Computed values

* AlSc (Pm$\bar{3}$m, no. 221), O$_{\mathrm{i}}$ defect, energetically preferred site, O with 2 Al and 4 Sc neighbors, H$_2$O as the O source, H$_2$ released: RPBE on rescaled r²SCAN geometries (remark: not checked against measurements) dissolution energy neglecting zero-point vibrations -1.73 eV, solution energy with zero-point vibrational energy (ZPVE) evaluated at the r2SCAN level -1.95 eV
* Rh (Fm$\bar{3}$m, no. 225), B$_{\mathrm{i}}$ defect, minimum-energy position, 6 Rh around B, α-B (rhombohedral) as the B source: r²SCAN+rVV10 on rescaled r²SCAN geometries (remark: the same calculation in r2SCAN missed its lab check on heats of solution) dissolution energy neglecting zero-point vibrations -0.16 eV
* amorphous organosilicate dielectric (SiCOH) with a CH$_2$ bridge fraction of 0.25 (model composition Si$_{32}$C$_{16}$O$_{48}$H$_{32}$), one Kr atom, at the minimum-energy site of one simulation cell, centre 2.74 Å from the closest atom of the guest-free glass, closest contact Kr···H = 2.86 Å: r²SCAN on r²SCAN+rVV10 geometries (remark: not checked against measurements; the glass is a bond-switching model) incorporation energy E$_{inc}$ (free-gas reference, negative means bound) -0.01 eV
* single Mg impurity in porous organosilicate glass (SiCOH) with methyl groups numbering two-thirds of the Si atoms, charge state +2, E$_F$ at midgap, averaged over the lowest-energy site of each cell: r²SCAN+rVV10 on r²SCAN geometries (remark: not checked against measurements; the glass is a bond-switching model) solution energy with bulk magnesium as the reference state 0.62 eV, E$_{sol}$ vs. isolated Mg atom -1.19 eV